Q: What does DFT (r2SCAN) give for VPd2Au in P4/mmm (uniaxially strained by -1.5% along [100])?
A: The cell parameter along the c axis is 7.964 Å, the calculated density is 12.77 g cm⁻³, the mean nearest-neighbour distance is 2.664 Å, the shortest Au–X distance (X in the first shell) is 2.721 Å, the longest Au bond length in the first coordination shell is 2.921 Å and the ⟨ε_⊥⟩ is 0.472 %.

Q: What does DFT (r2SCAN) give for ZrVSb in I4/mmm (remark: without LO-TO splitting)?
A: The highest optical phonon frequency at Γ is 286 1/cm.

Task: estimate the DFT (r2SCAN) result for BaPdSn2 in R-3m.
Answer: in-plane ρλ product 18.40 10⁻¹⁶ Ω m² and ρλ along the c-axis 40.91 10⁻¹⁶ Ω m²

Task: estimate the MACE-MPA-0 (machine-learned potential) result for LaCo3Pd2 in Cmmm (uniaxially strained by -2% along [010]) (remark: without LO-TO splitting).
Answer: highest optical phonon frequency at Γ 236 1/cm